First-principles data

hexagonal W₄TaC₅ in P6₃/mmc, Hᵢ center / DFT-r2SCAN / binding energy for single-H insertion: -0.74 eV / change in cell volume induced by one extra hydrogen atom: 2.1 Å3 / change in total cell magnetisation on addition of one hydrogen atom: 0.00 μ_B
monoclinic ZrSc₄N₄ in C2/m, Hᵢ center / DFT-r2SCAN / binding energy for single-H insertion: 0.88 eV / change in cell volume induced by one extra hydrogen atom: -0.6 Å3 / change in total cell magnetisation on addition of one hydrogen atom: 0.00 μ_B
monoclinic Al₂GaAs₃ in Cc, Hᵢ center / DFT-r2SCAN / binding energy for single-H insertion: -1.95 eV / change in cell volume induced by one extra hydrogen atom: -0.1 Å3 / change in total cell magnetisation on addition of one hydrogen atom: 0.00 μ_B
cubic Co₈Fe₃Si₅ in Pm-3m, Hᵢ center / DFT-r2SCAN (remark: in a cell of 16 atoms) / binding energy for single-H insertion: -1.56 eV / change in cell volume induced by one extra hydrogen atom: 2.8 Å3